Calculated properties

Within DFT-HSE06, BiLuS3 (P2_13) is found to have a calculated band gap of 2.74 eV.
AlNiSc (P-62m) was studied in DFT-r2SCAN, where its calculated band gap equals 0.00 eV.
Within DFT-HSE06, Pb2Ba3O7 (P4_2/mnm) is found to have a calculated band gap of 1.42 eV.
Be2AsI (I-42d) was studied in DFT-r2SCAN, where its calculated band gap equals 2.21 eV.
MoWBe2N4 (Pmn2_1) was studied in DFT-HSE06, where its calculated band gap equals 1.68 eV.
BeCa2Sb2 (I-42d) was studied in r2SCANh, where its calculated band gap equals 0.92 eV.
Within DFT-HSE06, Al5Si4C4N5 (P3m1) is found to have a calculated band gap of 1.00 eV.
Within GW (G0W0 from r2SCAN), BN (R3m) (start: r²SCAN) is found to have a calculated band gap of 7.86 eV. As measured, BN (phase not stated) has a band gap of 6.0 eV.
Within r2SCAN+rVV10, Be3MgPo2Te2 (Pmm2) is found to have a calculated band gap of 1.92 eV.
weberite-type TaSm3O7 (Cmcm) was studied in PBE0 (remark: 4f levels left out), where its calculated band gap equals 5.80 eV.
Zr9Cs4N12 (P-3) was studied in r2SCAN+rVV10, where its calculated band gap equals 0.00 eV.
SiC (P2_1) was studied in r2SCANh, where its calculated band gap equals 3.31 eV. In experiments on SiC (hexagonal, P63mc), the band gap is 3.26 eV.